DFT results

At the optB88-vdW//rev-vdW-DF2 level, cyclo[C(CO)CHCHCHCH] adsorbed on Pt(111) (remark: the same calculation in rev-vdW-DF2 missed its lab check on binding energies) shows a Gibbs adsorption energy within the harmonic approximation at 200 °C and 10 Pa of -1.53 eV, a Gibbs adsorption energy within the harmonic approximation at 300 °C and 10 Pa of -1.22 eV and a Gibbs adsorption energy within the harmonic approximation at 400 °C and 10 Pa of -0.91 eV.